Simulation summary

r2SCAN run on TaNbMn2 (P4/mmm) finished: ΔE_hull = 32 meV per atom
r2SCAN run on Zr4PtGa (#124) finished: ΔE_hull = 15 meV per atom, cohesive energy = 5.88 eV/atom, DOS at the Fermi level = 0.83 per eV per atom, bare electronic specific heat coefficient γ = 11.76 mJ/(mol K²), density = 8.54 g/cm³
r²SCAN+rVV10 run on Ac2Br5 (#11) finished: ΔE_hull = 38 meV per atom, cohesive energy = 4.40 eV/atom, density = 5.85 g/cm³, formation energy E_f calculated with spin–orbit coupling (SOC) = -2.233 eV/atom
r2SCAN run on In5Sn (C2/m) finished: ΔE_hull = 38 meV per atom
r2SCAN run on MgIn9Bi2 (#123) finished: ΔE_hull = 96 meV per atom
r2SCAN run on CaCo2In5 (Immm) finished: ΔE_hull = 161 meV per atom, DOS at the Fermi level = 0.29 per eV per atom, bare electronic specific heat coefficient γ = 5.36 mJ/(mol K²)
r2SCAN run on In8GaSn2 (Immm) finished: ΔE_hull = 80 meV per atom
r2SCAN run on In5Sb (#38) finished: ΔE_hull = 97 meV per atom
r²SCAN+U+rVV10 run on V2OF7 (#8) finished: ΔE_hull = 74 meV per atom
r2SCAN run on NbV5Ru6 (#65) finished: ΔE_hull = 51 meV per atom
r2SCAN run on NpIr2Si2 (#129) finished: ΔE_hull = 10 meV per atom
r2SCAN run on La2GeSi (C2/m) finished: ΔE_hull = 14 meV per atom, cohesive energy = 4.98 eV/atom, DOS at the Fermi level = 0.60 per eV per atom, bare electronic specific heat coefficient γ = 5.68 mJ/(mol K²)
r2SCAN run on K5UO6 (#12) finished: ΔE_hull = 40 meV per atom, cohesive energy = 4.45 eV/atom, density = 4.03 g/cm³, formation energy E_f calculated with spin–orbit coupling (SOC) = -2.259 eV/atom
r2SCAN run on NiPd5 (#65) finished: ΔE_hull = 12 meV per atom, DOS at the Fermi level = 0.86 per eV per atom, bare electronic specific heat coefficient γ = 12.18 mJ/(mol K²)
r²SCAN+rVV10 run on BaRhSi (#129) finished: ΔE_hull = 0.0 meV per atom, DOS at the Fermi level = 0.44 per eV per atom, bare electronic specific heat coefficient γ = 3.12 mJ/(mol K²)
r2SCAN run on HfCrSi (#189) finished: ΔE_hull = 22 meV per atom